{"compound": "InGaZnO4 in the amorphous phase", "system": "O atom (bonded to 2 In and 2 Zn at 1.95 to 2.24 Å), pristine, quenched model 3", "method": "r²SCAN with semicore states", "remark": "such values missed their lab check; a learned potential made the glass", "quadrupole coupling C_Q of ¹⁷O [MHz]": 2.04}